Simulation summary

Within Boltzmann equation in the hybrid HSE06, monoclinic lanthanum(III) tungstate [C2/c] (temperature: 300) is found to have a mean relative phonon linewidth at 300 K (BTE, HSE06) of 2.62 % and a ratio of coherences' conductivity κ_C to total lattice thermal conductivity at 300 K (Boltzmann equation, HSE06) of 18.76 %. SrCu3Ge4O12 [Im-3] (temperature: 300) was studied in Boltzmann equation in the hybrid HSE06, where its mean relative phonon linewidth at 300 K (BTE, HSE06) equals 1.19 %. triclinic Ra2BaCoO4(O2) [P-1] (temperature: 300) was studied in Boltzmann equation in the hybrid HSE06, where its mean relative phonon linewidth at 300 K (BTE, HSE06) equals 12.80 %. Within Boltzmann equation in the hybrid HSE06, cubic nickel nitrate [Pa-3] (temperature: 300) is found to have a mean relative phonon linewidth at 300 K (BTE, HSE06) of 4.40 % and a ratio of coherences' conductivity κ_C to total lattice thermal conductivity at 300 K (Boltzmann equation, HSE06) of 23.00 %. tetragonal GdYH2O2 [P-4m2] (temperature: 300) was studied in Boltzmann equation in the hybrid HSE06, where its mean relative phonon linewidth at 300 K (BTE, HSE06) equals 1.47 % and its ratio of coherences' conductivity κ_C to total lattice thermal conductivity at 300 K (Boltzmann equation, HSE06) equals 0.51 %. monoclinic Cs2RbGaOS2 [P2_1/c] (temperature: 300) was studied in Boltzmann equation in the hybrid HSE06, where its mean relative phonon linewidth at 300 K (BTE, HSE06) equals 8.45 %. Tl2PdAs4Se8 [P-1] (temperature: 300) was studied in Boltzmann equation in the hybrid HSE06 (remark: relaxed again to a c axis 8% longer than its try's), where its mean relative phonon linewidth at 300 K (BTE, HSE06) equals 9.18 %. Within Boltzmann equation in the hybrid HSE06, T′-lanthanum cuprate (temperature: 300) is found to have a mean relative phonon linewidth at 300 K (BTE, HSE06) of 2.62 % and a ratio of coherences' conductivity κ_C to total lattice thermal conductivity at 300 K (Boltzmann equation, HSE06) of 4.49 %. Within Boltzmann equation in the hybrid HSE06, cubic Zn3CoS4 [P-43m] (temperature: 300) is found to have a mean relative phonon linewidth at 300 K (BTE, HSE06) of 1.77 % and a ratio of coherences' conductivity κ_C to total lattice thermal conductivity at 300 K (Boltzmann equation, HSE06) of 1.03 %. rhombohedral IrV(BO3)2 [R-3] (temperature: 300, grain: 50) was studied in Boltzmann equation in the hybrid HSE06, where its mean relative phonon linewidth at 300 K (BTE, HSE06) equals 0.48 % and its ratio of coherences' conductivity κ_C to total lattice thermal conductivity at 300 K (Boltzmann equation, HSE06) equals 0.51 %. Within Boltzmann equation in the hybrid HSE06, tetragonal VBO4 [I-4] (temperature: 300) is found to have a mean relative phonon linewidth at 300 K (BTE, HSE06) of 15.80 %. Within Boltzmann equation in the hybrid HSE06, monoclinic potassium dithioferrate [C2/c] (temperature: 300) is found to have a mean relative phonon linewidth at 300 K (BTE, HSE06) of 9.00 %. Within Boltzmann equation in the hybrid HSE06, α-nickel(II) sulfide (temperature: 300) is found to have a mean relative phonon linewidth at 300 K (BTE, HSE06) of 2.31 % and a ratio of coherences' conductivity κ_C to total lattice thermal conductivity at 300 K (Boltzmann equation, HSE06) of 1.91 %. hexagonal W2Be2C3 [P6_3/mmc] (temperature: 300) was studied in Boltzmann equation in the hybrid HSE06, where its mean relative phonon linewidth at 300 K (BTE, HSE06) equals 0.23 % and its ratio of coherences' conductivity κ_C to total lattice thermal conductivity at 300 K (Boltzmann equation, HSE06) equals 0.09 %. Within Boltzmann equation in the hybrid HSE06, orthorhombic CsAg2TaTe3Se [Ama2] (temperature: 300) (remark: relaxed again to a volume 10% larger than its try's) is found to have a mean relative phonon linewidth at 300 K (BTE, HSE06) of 13.79 %.